{"formula": "α-cristobalite SiO2(101) with 4.9 single silanols per nm²", "case": "gain peak (mostly the O-H stretch of hydrogen-bonded OH bonded to Si) in the infrared difference spectrum (after less before, reacting groups only, field normal to the surface, 20 cm-1 line width) of the step O-HfCl3* + MeOH → O-HfCl2(OMe)* + HCl (earlier: HfCl4 binds at O-H and loses Cl as HCl), 1.6 nm² cell", "xc": "r2SCAN+rVV10", "remark": "such values missed their lab check in r2SCAN+rVV10; the product may have lower forms", "harmonic wavenumber [cm-1]": 3420}
{"formula": "bare (111)-oriented silver surface", "case": "ordered monolayer of the phosphonic acid C6H2F5O3P (R-PO(OH)2 → RPO3H* + ½ H2, R = pentafluorophenyl), Γ = 3.97 molecules nm⁻², 2/cell", "xc": "optB88-vdW on rev-vdW-DF2 geometries", "remark": "not checked against measurements; noisy by about 0.05 eV", "φ (uncoated substrate) [eV]": 4.81}
{"formula": "HfO2", "sg": "Pca2_1, #29", "case": "Al(Hf)–Si(Hf) complex, most stable configuration of each charge state", "xc": "HSE06", "remark": "not checked against measurements", "relaxation volume in charge state -3 with the Fermi level at the valence band maximum [Å3]": 9.4, "trace of the relaxation volume tensor for q = -3, EF at the CBM [Å3]": 5.2, "∂E^f/∂ε_biax, (001) plane, tensile ε > 0, q = -3, EF = VBM [meV/%]": -285, "strain coefficient of the formation energy for uniaxial stress along [100], tension positive, charge state q = -3, EF = VBM [meV/%]": -23}
{"formula": "monoclinic ZrO2 of space group P21/c doped with Sc at a 6.25% cation-site fraction and H at a 3.12% anion-site fraction", "case": "cell and ions relaxed to zero stress, single Zr30Sc2O62H2 SQS cell", "xc": "r2SCAN+rVV10", "remark": "not checked against measurements", "polycrystalline bulk modulus in the Hill approximation [GPa]": 187, "shear modulus G (VRH) [GPa]": 90}
{"formula": "bare Al(111) facet", "case": "reaction Si2H6 → SiH3* + SiH3* (dissociative adsorption), 1.10 nm² supercell", "xc": "rev-vdW-DF2//r2SCAN+rVV10", "remark": "not checked against measurements; other bonds change too", "reaction energy ΔE, separated reactants → product [eV]": -0.18}
{"formula": "amorphous In-Ga-Zn oxide (In:Ga:Zn = 2:3:1)", "case": "In atom (bonded to 5 O at 2.05 to 2.23 Å), defect-free, quenched sample 8", "xc": "LAK on r2SCAN geometries", "remark": "such values missed their lab check, which had only other elements; a learned potential made the glass", "¹¹⁵In C_Q [MHz]": 331}
{"formula": "RuTi", "sg": "Pm-3m, #221", "case": "vacancy-assisted In migration, occupying the Ru lattice site, associated with a missing Ru atom", "xc": "r²SCAN", "remark": "a structure wasn't relaxed in its final electronic state", "QB(In, TS) from Bader charge analysis [e]": -0.65, "transition-state indium magnetic moment [μ_B]": 0, "relaxation volume at the saddle point [Å3]": 9.1, "shortest In-Ti interatomic distance at the saddle point [Å]": 2.74, "shortest In-Ru interatomic distance at the saddle point [Å]": 3.00}
{"formula": "one Cd atom on a free-standing trigonal-prismatic (1H) MoSe2 monolayer with two adjacent Se top-bottom pairs missing", "case": "adsorbed state, 77-atom supercell of the sheet", "xc": "HSE06+rVV10 on r2SCAN+rVV10 geometries", "top filled electronic level, measured from the vacuum level on the side where the atom sits [eV]": -5.45, "lowest unoccupied eigenvalue aligned to the electrostatic vacuum potential on the atom's side [eV]": -4.30}
{"formula": "wurtzite ZnO with Be on 8.33% of the cation sites", "case": "(0001) film at -1% biaxial strain, one quasi-random Zn44Be4O48 cell, uniform polarization reversal through the layered hexagonal structure", "xc": "LDA", "remark": "the same calculation in r2SCAN+rVV10 missed its lab check; real films switch at far lower fields", "intrinsic coercive field for forward switching, from the steepest slope of the energy path [MV/cm]": 38.8, "ideal coercive field from the steepest point of the switching energy profile, backward [MV/cm]": 39.4}
{"formula": "V-substituted 2H-WS2 (P63/mmc, 3.12% of W replaced, N_V = 5.7×10²⁰ cm⁻³)", "case": "bulk layered structure, periodically repeated neutral impurities, r2SCAN+rVV10 lattice of the pure host, spin-orbit coupling not included", "xc": "HSE06 on r2SCAN+rVV10 geometries", "remark": "this method missed its lab check", "optical m* (undoped host, RBA, same hole density p) [mₑ]": 0.715, "unscreened plasma energy of the undoped host in the rigid-band approximation at the same hole concentration [eV]": 1.05}
{"formula": "MgO", "sg": "Fm-3m", "case": "Sc on Mg's site next to a vacancy of Mg, in its lowest form at each charge", "xc": "HSE06", "remark": "not checked against measurements", "lowest eigenvalue of the elastic dipole tensor in charge state -1, with the Fermi level at the VBM (positive for lattice expansion) [eV]": 4.9, "P2 (principal elastic dipole components ordered P1 ≤ P2 ≤ P3, positive = expansive), q = -1, EF = E_VBM [eV]": 5.9, "P1 in the -1 charge state for EF = Ev (elastic dipole principal values ordered P1 ≥ P2 ≥ P3, positive for dilatation of the crystal) [eV]": 6.5}
{"formula": "interstitial O2 in a-InGaZnO with In:Ga:Zn = 2:1:3", "case": "at a site beside a void where it rests at charge 0 as a triplet O2 molecule, O–Zn bonds of 2.28 Å and 2.19 Å, Fermi level at the conduction band minimum, against O2 gas", "xc": "HSE06", "remark": "a learned potential made the glass; not checked against measurements, and a related check on crystals missed; without dispersion; one site in one model", "energy of formation for charge state -1 [eV]": 0.43, "energy of formation for charge state -2 [eV]": -0.06}
{"formula": "Ge_2Si≡Ge• centre near the interface of SiO2 on relaxed Si0.25Ge0.75(001)", "case": "0.5 Å into the Si0.25Ge0.75 from interface 2, total charge 0, reaction: Ge• + HCl → Ge-Cl + H", "xc": "RPBE", "remark": "one path at one site in one model; a route with other bond changes is lower; not checked against measurements", "TS energy referenced to the separated reactants, neutral dangling bond and gas-phase HCl [eV]": 1.80}
{"formula": "bare (0001) β-Si3N4", "case": "C atom (bonded to 2 H, C and Al; one of 2 alike) of intact adsorbed AlEt3, θ = 0.67 nm⁻²", "xc": "r2SCAN ΔSCF on r2SCAN+rVV10 geometries", "remark": "its lab check passed, but had no case like this; the surface is metastable, as it has a lower form; at best metastable, as a reacted form is lower", "BE(C 1s) relative to E_vac of the surface prior to adsorption (single-line experimental calibration) [eV]": 289.51}
{"formula": "CH2C(CH)CH2* dissociation to CH2CCH* + CH2* on Ni2Al3(10-11)-Al", "xc": "harmonic transition-state theory on rev-vdW-DF2", "remark": "this method missed its lab check on barriers", "log10(k1/s⁻¹), forward step, T = 200 °C": -3.9, "log10(k1/s⁻¹), forward step, T = 300 °C": -0.9, "log10(k1/s⁻¹), forward step, T = 400 °C": 1.2, "common logarithm of the rate constant of the back reaction in s⁻¹ per site, at 300 °C and unit coverages": -2.1}
{"formula": "O-vacancy defect in an a-Ga-Zn-O film composition of Ga:Zn = 1:1 (atomic)", "case": "averaged over 14 sites whose O site has 2 Ga and 1 Zn neighbours", "xc": "HSE06", "remark": "a learned potential made the glass; not checked against measurements", "Ea,min (single vacancy hop, q = +2) [eV]": 0.83}